Simulation summary

rVV10 gives V5CrFe4 (P4/mmm, no. 123) (remark: doubtful) a magnetic moment per atom of 0.23 Bohr magnetons per atom.
PBEsol+SOC predicts that YCoC (P42/mmc, no. 131) has a magnetic moment per atom of 0.12 Bohr magnetons per atom.
PBEsol predicts that CoNiAg6 (Cmmm, no. 65) has a magnetic moment per atom of 0.22 Bohr magnetons per atom.
HSEsol predicts that UIr2Ge2 (I4/mmm, no. 139) (+2% biaxial strain in the (001) plane) (remark: not the ground state) has a magnetic moment per atom of 0.43 Bohr magnetons per atom.
r²SCAN gives Rh3NiGa2 (P-3m1, no. 164) (-3% uniaxial strain along [1-100], other dimensions held) a magnetic moment per atom of 0.29 Bohr magnetons per atom.
r2SCAN+SOC gives HfFe2In (P4/mmm, no. 123) a magnetic moment per atom of 0.71 Bohr magnetons per atom.
LDA predicts that W2MnPd9 (P4/mmm, no. 123) has a magnetic moment per atom of 0.41 Bohr magnetons per atom.
PBEsol predicts that HoCoC (P42/mmc) (at 2.5 GPa) has a magnetic moment per atom of 1.42 Bohr magnetons per atom.
N12 gives AgNi2VS4 (P-42m, no. 111) a magnetic moment per atom of 0.20 Bohr magnetons per atom.
r²SCAN gives Co (P4132) (-3.6% biaxial strain in the (001) plane) a magnetic moment per atom of 1.76 Bohr magnetons per atom. When unstrained Co (hexagonal, P63/mmc) is measured, the saturation moment per atom is 1.715 μB (near 0 K).
LDA predicts that Ti2ZrMoS8 (P2/m) (-2.25% uniaxial strain along [100]) has a magnetic moment per atom of 0.00 Bohr magnetons per atom.
r2SCAN+rVV10 predicts that SnHfReS6 (P3m1, no. 156) has a magnetic moment per atom of 0.32 Bohr magnetons per atom.
r²SCAN gives V2Se3Te (P-6m2) a magnetic moment per atom of 0.34 Bohr magnetons per atom.
HSE12s predicts that SrFeCr2O8 (P-3m1, no. 164) (+2% uniaxial strain along [11-20]) has a magnetic moment per atom of 0.33 Bohr magnetons per atom.
PBEsol predicts that MnNi5Al4 (P4/mmm, no. 123) has a magnetic moment per atom of 0.42 Bohr magnetons per atom.
GAM predicts that TiCoPtZn (F-43m, no. 216) (on the lattice of TiCoNiZn) has a magnetic moment per atom of 0.25 Bohr magnetons per atom.
SOGGA gives ScFe6Ge4 (R-3m, no. 166) (spins 120° order) a magnetic moment per atom of 0.00 Bohr magnetons per atom.
PBEsol+SOC predicts that ZrCo7 (P-6m2, no. 187) has a magnetic moment per atom of 1.05 Bohr magnetons per atom.
r²SCAN predicts that Fe14AlSn (Cmmm, no. 65) (+1% biaxial strain in the (010) plane) has a magnetic moment per atom of 2.30 Bohr magnetons per atom.
r²SCAN predicts that MgVCo4Ga2 (P4/mmm, no. 123) has a magnetic moment per atom of 0.18 Bohr magnetons per atom.
PBEsol predicts that Nb2MnTe4 (C2/m, no. 12) (spins 120° spiral) has a magnetic moment per atom of 0.00 Bohr magnetons per atom.
optPBE-vdW predicts that MnFe5Pt2 (I4/mmm, no. 139) has a magnetic moment per atom of 2.07 Bohr magnetons per atom.
rVV10 gives NbTiMoO6 (P3m1, no. 156) (remark: doubtful) a magnetic moment per atom of 0.07 Bohr magnetons per atom.
r²SCAN gives NbCoNiAl (P42/mmc, no. 131) (remark: doubtful) a magnetic moment per atom of 0.36 Bohr magnetons per atom.